[DFT-HSE06] Co2WSi2 (space group Fmmm): elastic constant C33 = 426.2 GPa, elastic constant C44 = 86.03 GPa, νH = 0.316, longitudinal acoustic velocity (polycrystalline average) = 6.334 km/s, polycrystalline shear wave velocity = 3.284 km/s, Debye temperature from elastic constants = 478.7 K